Calculated properties

| Crystal | Space group | System | Method | Remark | Result |
|---|---|---|---|---|---|
| HCN(ads) → CH(ads) + N(ads) on Al-terminated θ-phase CuAl2(001) | - | - | harmonic transition-state theory on r2SCAN+rVV10//rev-vdW-DF2 | the same calculation in rev-vdW-DF2 missed its lab check on barriers; the surface itself rearranges | base-10 logarithm of the forward reaction rate constant in s⁻¹ at 200 °C 3.4; base-10 logarithm of the forward reaction rate constant in s⁻¹ at 300 °C 5.1; base-10 logarithm of the forward reaction rate constant in s⁻¹ at 400 °C 6.4 |
| orthorhombic HfAl | Cmcm, orthorhombic | 0.2 at% Al above stoichiometry | RPBE + transition-state theory with r2SCAN vibrations | the same calculation in r2SCAN missed its lab check on diffusion in compounds; a lower path may exist | diffusion activation energy Q of Al along [010] for net transport, not tracer diffusion, at 300 °C 3.86 eV; log10 of the mass-transport (non-tracer) diffusion coefficient of Al along the b axis in cm²/s at 100 °C -53.2; log10 of the mass-transport (non-tracer) diffusion coefficient of Al along the b axis in cm²/s at 300 °C -35.0; log10 of the mass-transport (non-tracer) diffusion coefficient of Al along the b axis in cm²/s at 400 °C -30.0 |
| amorphous SiO2 network | - | one Cl2 molecule, most stable site in a single supercell, center 3.02 Å from the nearest unperturbed host atom, shortest guest–host distance d(Cl–O) = 2.52 Å | rev-vdW-DF2 on r2SCAN+rVV10 geometries | not checked against measurements; a learned potential made the glass | E_sol (vs. free gas, < 0 if bound) -0.25 eV |
| bare W(110) | - | (cyclopentadienyl)tris(dimethylamido)hafnium adsorbed on a full inhibitor layer of iodoethane (bound by EtI → C2H4* + I* + ½ H2; 2.7 per nm²), less one molecule per cell,, 1.48 nm² cell, gas at 10 Pa | transition-state theory on rev-vdW-DF2//r2SCAN+rVV10 | not checked against measurements; the inhibitors move aside, over an unknown barrier; the reference layer relaxed to a lower form; with estimated vibrations | log10 of the fractional coverage of physisorbed or chemisorbed intact molecules in equilibrium with the gas at 250 °C, not counting reactions -8.6 |
| polar orthorhombic (space group No. 29) HfO2 with Al on 6.25% of cation sites, compensating V_O on 1.56% and uncompensated V_O on 3.12% of O sites | - | stress-free, Hf30Al2O61 SQS supercell, one configuration | GGA-PBEsol | not checked against measurements | K_VRH 211 GPa; shear modulus G (VRH) 98 GPa |
| the reaction CCCCC* → CCCC* + C* on Ru/Si-terminated CsCl-type RuSi(110) | - | - | rev-vdW-DF2 | not checked against measurements; the surface itself rearranges | ΔE of reaction with adsorbates at infinite separation 0.29 eV |
| Pt adatom on a free-standing 1T-TiS2 monolayer with a nearest-neighbour S divacancy across the layer, one vacancy in the top and one in the bottom face | - | where the adatom comes to rest | r2SCAN+rVV10 | - | Bader effective charge of Pt, positive for electron loss -0.77 e; Hirshfeld magnetic moment of Pt 0.01 μB; total spin moment M_tot 1.99 μB; minimum Pt–Ti distance 2.47 Å |
| Ba-doped rutile TiO2 with 2 Ba replacing Ti and 2 O vacancies per 8 formula units | - | lowest arrangement found, stress-free, space group Ima2, the ideal rutile cell's axes a ≤ b | GGA-PBEsol | not checked against measurements; the rutile cell is probably only metastable; the rutile cell is partly reconstructed; functionals give different space groups; undoped rutile TiO2 comes out much too soft; includes local shifts around the defects | average Ti polar off-centering along a 0.000 Å; b component of the average Ti polar displacement 0.000 Å; average polar displacement of Ti along c 0.143 Å; polarization P from ionic displacements and formal charges 17.2 μC/cm² |
| GeH2⁻ formation by electron attachment to gas-phase Ge(O)H2 with loss of a neutral oxygen atom | - | - | PBE0-D3(BJ)//ωB97X-D3(BJ) | not checked against measurements | minimum energy thermochemically required for the reaction at 0 K 3.28 eV |
| GaN(10-10), with one OH on each top Ga and one H on each top N | - | etch step *Ga + *OH + HCl(g) → *Ga-Cl + H2O(g) (HCl turning OH into H2O), 0.99 nm² cell | r2SCAN+rVV10 | - | shift in the out-of-plane dipole per cell relative to the pre-step surface (positive toward vacuum, after reaction and loss of any volatile product) -0.15 e Å |
| the reaction Al(CH3CH(CH2)CH3)2* → Al(CH3CH(CH2)CH3)* + CH3CH(CH2)CH3* on Al/Rh-terminated RhAl(110) | - | - | harmonic transition-state theory on r2SCAN+rVV10//rev-vdW-DF2 | the same calculation in rev-vdW-DF2 missed its lab check on barriers | base-10 logarithm of the forward reaction rate constant in s⁻¹ at 200 °C 8.4; base-10 logarithm of the forward reaction rate constant in s⁻¹ at 300 °C 9.1; base-10 logarithm of the forward reaction rate constant in s⁻¹ at 400 °C 9.6; common logarithm of the rate constant of the back reaction in s⁻¹ per site, at 300 °C and unit coverages 9.3 |
| Si(001)-(2×1):Cl with a single P atom directly beneath the reaction site | - | reaction SiCl2(g) + Cl* → SiCl3* (insertion in a surface bond) at a surface Si atom, 2.36 nm² slab cell | transition-state theory on HSE06-D3(BJ)//r2SCAN+rVV10 | not checked against measurements; its electronic state is in doubt | log10 r (r in s⁻¹ per free site), from the gas phase at 1 Torr and 400 °C 2.4; log10 r (r in s⁻¹ per free site), from the gas phase at 1 Torr and 600 °C 2.2; log10 r (r in s⁻¹ per free site), from the gas phase at 1 Torr and 800 °C 2.1; log10 r (r in s⁻¹ per free site), from the gas phase at 1 Torr and 1000 °C 2.0; lg(k/s⁻¹), path start → TS, at 400 °C 10.6; lg(k/s⁻¹), path start → TS, at 600 °C 10.8 |
| GaN in the flat-layer P6_3/mmc-type hexagonal structure (planarity imposed), 20.8% of cation sites occupied by B | - | stress-free, Ga38B10N48 SQS supercell, one configuration | r2SCAN+rVV10 | - | mean Bader net atomic charge on gallium 1.67 e; mean Bader net atomic charge on boron 2.27 e; mean Bader net atomic charge on nitrogen -1.80 e |
| bare NiSi(010), in the setting Pnma, whose b is the shortest axis | - | intact adsorbed H2Se, coverage 0.89 per nm² | r2SCAN on r2SCAN+rVV10 geometries | the thin slab distorts; the surface is metastable, as it has a lower form; at best metastable, as a reacted form is lower | work function of the adsorbate-covered surface 4.32 eV |
| reaction NH2* + O* → NH* + OH* on the Al/Sc-terminated Al3Sc(111) surface | - | - | rev-vdW-DF2 | - | N-H separation at the saddle point for the dissociating bond 1.37 Å; forming H-O bond distance at the TS 1.19 Å; magnitude of the imaginary vibrational wavenumber at the saddle point, slab kept rigid 1134 1/cm; q_Bader(ads) at the TS -2.46 e; ΔZPE‡ (forward) -0.14 eV |
| gas-phase reaction BCl2(OEt) → BCl2 + OEt | - | - | ωB97M(2)//PBE0-D3(BJ) | not checked against measurements | bond dissociation energy at 298 K (as an enthalpy) 572.6 kJ mol⁻¹ |